Relaxed structures from a DFT study of Y on Al's site next to Y on Al's site in Al2O3 (R-3c)

They can include metastable forms and reference structures, such as a clean host or a free molecule. Learned potentials proposed many of the starting structures, and made any amorphous part.

A periodic cell (Al74O114Y2, charge -1, net moment 1 μB), relaxed in r2SCAN:
190
Lattice="4.7594 10.9914 -4.332 7.1392 -9.6175 -4.332 -11.8986 -1.3739 -4.332" pbc="T T T"
O -0.725 -1.472 -11.914
O 1.656 0.106 -11.918
O -0.921 1.372 -11.932
Al -0.001 0.005 -11.069
Al 0.012 -2.736 -10.581
Al -2.382 1.38 -10.589
Al 2.403 1.361 -10.565
O -3.83 -4.124 -9.754
O -1.646 -2.777 -9.769
O -4.017 -1.255 -9.761
O -1.447 0.021 -9.756
O 0.738 1.272 -9.769
O -1.657 2.858 -9.751
O 3.106 2.861 -9.759
O 0.923 4.113 -9.765
O -1.505 -5.162 -9.728
O 0.956 -4.097 -9.736
O 3.114 -2.847 -9.746
O 5.483 -1.263 -9.746
O 0.738 -1.248 -9.749
O 3.301 -0.011 -9.723
O -4.017 1.262 -9.748
O 5.491 1.258 -9.728
O -3.837 4.115 -9.743
O -1.662 5.386 -9.735
Al 0.057 -5.479 -8.893
Al -4.825 -5.446 -8.883
Al 2.381 -1.37 -8.892
Al 7.135 -1.363 -8.909
Al -2.37 -1.346 -8.914
Al -4.752 2.737 -8.906
Al -0.004 2.748 -8.911
Al 4.755 2.749 -8.902
Al -2.378 6.863 -8.898
Al -4.819 -8.226 -8.411
Al -2.335 -4.099 -8.438
Al 2.375 -4.097 -8.42
Al -4.747 -0.018 -8.418
Al 0.013 0.011 -8.417
Al 4.748 0.009 -8.4
Al 9.524 0.007 -8.423
Al -2.381 4.124 -8.42
Al 2.375 4.117 -8.426
Al -4.766 8.216 -8.413
O -3.105 -8.339 -7.641
O -0.723 -6.764 -7.603
O -3.291 -5.516 -7.633
O 1.465 -5.491 -7.58
O -5.499 -4.247 -7.576
O 3.98 -4.205 -7.566
O -3.072 -2.648 -7.586
O 1.649 -2.624 -7.58
O 6.402 -2.623 -7.587
O -5.568 -1.462 -7.608
O -0.909 -1.361 -7.581
O 3.842 -1.384 -7.59
O 8.591 -1.335 -7.583
O -3.095 -0.115 -7.588
O 1.658 -0.107 -7.584
O 6.405 -0.105 -7.58
O -5.423 1.494 -7.578
O -0.748 1.495 -7.616
O 4.025 1.501 -7.584
O 8.788 1.491 -7.584
O 1.446 2.748 -7.603
O 6.216 2.749 -7.586
O -3.283 2.757 -7.577
O -5.469 4.018 -7.587
O -0.738 4.019 -7.605
O 4.039 4.029 -7.62
O 8.777 4.009 -7.574
O -7.84 5.631 -7.597
O -3.112 5.608 -7.579
O 1.649 5.615 -7.613
O -5.672 6.868 -7.563
O -0.933 6.87 -7.595
O -3.111 8.129 -7.584
O -0.903 -9.666 -7.496
O -5.528 -6.76 -7.523
O -0.704 -4.217 -7.549
O -7.508 -0.163 -7.543
Al 9.544 -2.693 -6.765
Al -0.007 5.51 -6.767
Al 4.751 5.499 -6.757
Al -7.162 -6.873 -6.722
Al -2.374 -6.871 -6.747
Al 2.372 -6.869 -6.729
Al -4.708 -2.787 -6.744
Al 0.01 -2.738 -6.73
Al 4.753 -2.736 -6.739
Al -7.054 1.367 -6.718
Al -2.371 1.373 -6.748
Al 2.371 1.383 -6.684
Al 7.136 1.379 -6.736
Al -4.755 5.498 -6.733
Al -2.362 9.588 -6.707
Al -4.777 -5.522 -6.252
Al -0.004 -5.486 -6.257
Al 4.698 -5.462 -6.252
Al -2.366 -1.384 -6.269
Al 2.388 -1.358 -6.252
Al 7.151 -1.372 -6.264
Al -4.732 2.754 -6.261
Al -0.007 2.762 -6.269
Al 4.754 2.764 -6.262
Al 7.13 6.842 -6.255
Al -2.386 6.871 -6.253
Al 2.366 6.884 -6.273
Al 2.369 -9.618 -6.245
Al -7.043 -1.385 -6.242
Y -9.572 2.647 -6.088
O 3.187 0.084 -5.473
O 0.834 1.335 -5.505
O 3.09 2.738 -5.5
O 5.52 4.244 -5.452
O 0.7 4.309 -5.509
O 3.316 5.531 -5.461
O 0.698 6.804 -5.467
O 3.083 -8.138 -5.402
O 0.911 -6.87 -5.425
O 5.563 -6.922 -5.446
O -1.656 -5.611 -5.435
O 3.08 -5.605 -5.407
O 7.501 -5.604 -5.36
O -8.792 -4.036 -5.406
O -4.022 -4.037 -5.436
O 0.729 -4.015 -5.407
O 5.426 -3.984 -5.398
O -6.195 -2.773 -5.408
O -1.456 -2.755 -5.424
O 3.278 -2.736 -5.399
O -8.778 -1.513 -5.45
O -3.99 -1.519 -5.403
O 0.72 -1.501 -5.424
O 5.505 -1.498 -5.421
O -6.266 0.055 -5.375
O -1.67 0.107 -5.43
O -3.817 1.377 -5.412
O 5.706 1.382 -5.429
O -6.381 2.639 -5.419
O -1.653 2.653 -5.414
O -4.03 4.243 -5.418
O -1.482 5.513 -5.422
O 5.493 6.76 -5.416
O 3.097 8.354 -5.411
O 0.92 9.629 -5.414
O -8.36 1.128 -5.259
Al 4.719 -8.264 -4.572
Al -2.375 -4.129 -4.587
Al 2.363 -4.119 -4.564
Al -4.689 -0.029 -4.561
Al -0.035 -0.027 -4.606
Al 4.809 -0.014 -4.593
Al -2.399 4.142 -4.576
Al 2.341 4.22 -4.628
Al 4.748 8.232 -4.562
Al -9.488 -0.071 -4.53
Al 2.368 -6.872 -4.085
Al -4.76 -2.757 -4.092
Al -0.012 -2.747 -4.085
Al 4.729 -2.743 -4.088
Al -2.391 1.386 -4.103
Al -0.013 5.518 -4.114
Al 4.787 5.499 -4.114
Al -7.076 1.305 -4.028
Y 2.364 1.456 -3.739
O 1.222 3.173 -3.441
O 3.929 4.098 -3.36
O 1.666 5.567 -3.382
O 1.647 -5.394 -3.251
O -0.926 -4.121 -3.266
O -3.12 -2.87 -3.258
O -0.818 -1.304 -3.264
O -0.756 1.239 -3.259
O -3.142 2.864 -3.26
O -1.047 4.196 -3.251
O 3.825 -4.125 -3.239
O 1.638 -2.902 -3.234
O -5.469 -1.283 -3.222
O 4.03 -1.267 -3.244
O 1.298 -0.264 -3.207
O -3.3 0.005 -3.245
O -5.463 1.255 -3.216
Al -2.412 -1.388 -2.409
Al 2.384 -1.449 -2.379
Al -0.197 2.791 -2.431
Al -0.027 -0.052 -1.923
O 0.783 1.51 -1.17
O -1.659 -0.118 -1.076
O 0.913 -1.399 -1.033
